crystal & case & method & minimum P–Al interatomic distance in charge state -1 [Å] \\
\hline
zincblende AlAs & interstitial phosphorus & DD-RSH-CAM & 2.23 \\